Within DFT-PBEsol, NaBiS₂ (sodium bismuth sulfide) (R-3m, #166) is found to have a lattice constant a of 4.014 angstrom, a c lattice constant of 20.17 angstrom, a density ρ of 5.243 g/cm3 and a mean NN distance of 2.841 angstrom.
Mn2CoNi (P2/m) (+2.4% biaxial strain in the (001) plane, other dimensions held) was studied in DFT-PBEsol, where its DOS within ~0.2 eV of E_F equals 1.778 states/eV per atom, its mean Fermi speed equals 2.383 10⁵ m/s, its strain energy E_s equals 24.72 meV atom⁻¹ and its avg. in-plane stress (+ = tension) equals 15.14 GPa.